Formula, Case, Functional, Remark, Thickness below which it is more stable than the wurtzite (P63mc) phase (at that phase's density) [nm]
a free film of body-centred tetragonal (P42/mnm) AlN, "bare, from bulk and surface energies alone", LDA on r2SCAN+rVV10 geometries, the same calculation in r2SCAN+rVV10 missed its lab check, 2.2